1. LaBiIn$_{2}$O$_{6}$ (Pmn2$_{1}$, no. 31): r2SCAN meta-GGA volume per atom 14 A^3/atom
2. Sn3S2SeTe3 (R3): BEEF-vdW reflectance (589 nm) 26.04 %, refractive index at 589 nm 2.752, imaginary part of the refractive index at 589 nm 0.897, refractive index at 193 nm 0.902, imaginary part of the refractive index at 193 nm 2.124
3. Ba$_{3}$ScFe$_{2}$O$_{9}$ (P$\bar{3}$m1, no. 164): CHGNet 0.3.0 (machine-learned potential) lowest optical phonon frequency at Γ (imaginary shown as negative) -114.9 cm-1
4. SbIn$_{3}$S$_{4}$Te$_{2}$ (Cm, no. 8), under uniaxial strain of +0.8% in the [001] direction: HSE06 hybrid DFT computed E$_{g}$^dir 2.322 eV